Mn4Pd5Ag (P4/mmm); PBEsol+DMFT (remark: not the ground state); maximum dynamically screened moment of a d shell in the paramagnetic state: 4.018 μ_B; largest instantaneous d-shell magnetic moment: 4.095 μ_B
VCrIr6 (P-6m2), Fe atom occupying an Ir lattice site (Fe_Ir) (site 2 of 2), 1 in 18; PBEsol+DMFT; maximum dynamically screened moment of a d shell in the paramagnetic state: 0.430 μ_B; largest instantaneous d-shell magnetic moment: 2.065 μ_B
PdPtCo2Ge2 (P4mm), neutral Co-on-Pd antisite, 24-atom cell; PBEsol+DMFT; maximum dynamically screened moment of a d shell in the paramagnetic state: 0.705 μ_B; largest instantaneous d-shell magnetic moment: 1.521 μ_B
VMoTaO6 (P-42_1m); PBEsol+DMFT; maximum dynamically screened moment of a d shell in the paramagnetic state: 0.641 μ_B; largest instantaneous d-shell magnetic moment: 1.727 μ_B; quasi-particle mass in units of the bare band mass: 1.587
Zr4CoAg3 (P4/mmm); PBEsol+DMFT; maximum dynamically screened moment of a d shell in the paramagnetic state: 0.683 μ_B; largest instantaneous d-shell magnetic moment: 1.567 μ_B; quasi-particle mass in units of the bare band mass: 1.313
CrCoGe (P63/mmc), Ga substituting for Ge, 1 in 12; PBEsol+DMFT; maximum dynamically screened moment of a d shell in the paramagnetic state: 2.204 μ_B; largest instantaneous d-shell magnetic moment: 2.817 μ_B
FePt3 (P4/mmm), W atom occupying a Pt lattice site (W_Pt) (site 2 of 2), 1 in 24; PBEsol+DMFT; maximum dynamically screened moment of a d shell in the paramagnetic state: 2.827 μ_B; largest instantaneous d-shell magnetic moment: 2.983 μ_B
KTi3O6 (P2_1/m); PBEsol+DMFT (remark: doubtful: the result may have an error that comes from the set-up or the analysis); maximum dynamically screened moment of a d shell in the paramagnetic state: 0.389 μ_B; largest instantaneous d-shell magnetic moment: 1.289 μ_B; quasi-particle mass in units of the bare band mass: 1.229
BaVAsO6 (P312), (11-20) surface, 10.0 Å film; PBEsol+DMFT; maximum dynamically screened moment of a d shell in the paramagnetic state: 0.000 μ_B; largest instantaneous d-shell magnetic moment: 1.481 μ_B
CrRu5Si4 (P4/mmm); PBEsol+DMFT (remark: not the ground state); maximum dynamically screened moment of a d shell in the paramagnetic state: 1.968 μ_B; largest instantaneous d-shell magnetic moment: 2.760 μ_B; quasi-particle mass in units of the bare band mass: 2.745
ZrMoO5 (C2/c), H atom occupying an O lattice site (H_O) (site 2 of 3), 1 in 20; PBEsol+DMFT; maximum dynamically screened moment of a d shell in the paramagnetic state: 0.895 μ_B; largest instantaneous d-shell magnetic moment: 1.699 μ_B
Ba3MnSb2O9 (P-3m1), Bi atom occupying a Sb lattice site (Bi_Sb), 1 in 4; PBEsol+DMFT; maximum dynamically screened moment of a d shell in the paramagnetic state: 4.765 μ_B; largest instantaneous d-shell magnetic moment: 4.789 μ_B
Ti4MoC4 (I4/m); PBEsol+DMFT; maximum dynamically screened moment of a d shell in the paramagnetic state: 0.163 μ_B; largest instantaneous d-shell magnetic moment: 1.749 μ_B; quasi-particle mass in units of the bare band mass: 1.109
RuRhCo (P3m1), neutral Ru-on-Co antisite (Ru_Co), 27-atom cell; PBEsol+DMFT; maximum dynamically screened moment of a d shell in the paramagnetic state: 0.577 μ_B; largest instantaneous d-shell magnetic moment: 1.607 μ_B
antiperovskite Mn4N, Ag atom occupying a Mn lattice site (Ag_Mn) (12-fold site), 1 in 32; PBEsol+DMFT; maximum dynamically screened moment of a d shell in the paramagnetic state: 3.880 μ_B; largest instantaneous d-shell magnetic moment: 3.966 μ_B
LaNiGeN (P4/nmm); PBEsol+DMFT; maximum dynamically screened moment of a d shell in the paramagnetic state: 0.084 μ_B; largest instantaneous d-shell magnetic moment: 0.989 μ_B; quasi-particle mass in units of the bare band mass: 1.210
Fe10B4GaGe (I422); PBEsol+DMFT; maximum dynamically screened moment of a d shell in the paramagnetic state: 1.362 μ_B; largest instantaneous d-shell magnetic moment: 2.121 μ_B; quasi-particle mass in units of the bare band mass: 3.016
Y5NiSe4(100) (I4/m), 8.9 Å film; PBEsol+DMFT; maximum dynamically screened moment of a d shell in the paramagnetic state: 0.047 μ_B; largest instantaneous d-shell magnetic moment: 1.007 μ_B; quasi-particle mass in units of the bare band mass: 1.022
CuTa2O6 (P-1), Ti substituting for Ta, 1 in 8; PBEsol+DMFT (remark: not the ground state; doubtful: the cell may not be fully relaxed); maximum dynamically screened moment of a d shell in the paramagnetic state: 0.728 μ_B; largest instantaneous d-shell magnetic moment: 0.921 μ_B
Co5Pd3 (I4/mmm); PBEsol+DMFT; maximum dynamically screened moment of a d shell in the paramagnetic state: 1.616 μ_B; largest instantaneous d-shell magnetic moment: 1.890 μ_B
AgP2VS6 (P2/c); PBEsol+DMFT (remark: not the ground state); maximum dynamically screened moment of a d shell in the paramagnetic state: 2.010 μ_B; largest instantaneous d-shell magnetic moment: 2.469 μ_B
ScFe4Si2 (P4_2/mnm); PBEsol+DMFT; maximum dynamically screened moment of a d shell in the paramagnetic state: 0.645 μ_B; largest instantaneous d-shell magnetic moment: 1.849 μ_B
NbCl3I (C2/m); PBEsol+DMFT; maximum dynamically screened moment of a d shell in the paramagnetic state: 0.077 μ_B; largest instantaneous d-shell magnetic moment: 1.551 μ_B
ZrV2SnSe8 (P2/m), Ta substituting for V (site 1 of 2), 1 in 4; PBEsol+DMFT; maximum dynamically screened moment of a d shell in the paramagnetic state: 2.242 μ_B; largest instantaneous d-shell magnetic moment: 2.606 μ_B
TiPt3Si3Ge (Pm), neutral Si vacancy defect (v_Si) (next to 5 Pt, 2 Si and 1 Ti), 32-atom cell; PBEsol+DMFT; maximum dynamically screened moment of a d shell in the paramagnetic state: 0.252 μ_B; largest instantaneous d-shell magnetic moment: 1.588 μ_B
VFePt2 (Pmmn), (001) surface, 9.4 Å film; PBEsol+DMFT; maximum dynamically screened moment of a d shell in the paramagnetic state: 2.474 μ_B; largest instantaneous d-shell magnetic moment: 2.715 μ_B
Rb3FeO3 (C2/m), Sn atom occupying a Fe lattice site (Sn_Fe), 1 in 6; PBEsol+DMFT; maximum dynamically screened moment of a d shell in the paramagnetic state: 4.651 μ_B; largest instantaneous d-shell magnetic moment: 4.684 μ_B
Ca2CoNi3P4 (P-4m2), neutral Co vacancy, 40-atom cell; PBEsol+DMFT; maximum dynamically screened moment of a d shell in the paramagnetic state: 0.446 μ_B; largest instantaneous d-shell magnetic moment: 1.460 μ_B
Sc3Ta2NbC6(010) (C2/m), 4.8 Å film; PBEsol+DMFT; maximum dynamically screened moment of a d shell in the paramagnetic state: 0.000 μ_B; largest instantaneous d-shell magnetic moment: 1.631 μ_B; quasi-particle mass in units of the bare band mass: 1.001
Nb3WC4 (Fmm2); PBEsol+DMFT; maximum dynamically screened moment of a d shell in the paramagnetic state: 0.090 μ_B; largest instantaneous d-shell magnetic moment: 1.655 μ_B; quasi-particle mass in units of the bare band mass: 1.055
ZrMnPt2 (P4/mmm); PBEsol+DMFT; maximum dynamically screened moment of a d shell in the paramagnetic state: 3.178 μ_B; largest instantaneous d-shell magnetic moment: 3.420 μ_B
Ti8C4NO3 (R-3m); PBEsol+DMFT; maximum dynamically screened moment of a d shell in the paramagnetic state: 0.081 μ_B; largest instantaneous d-shell magnetic moment: 1.507 μ_B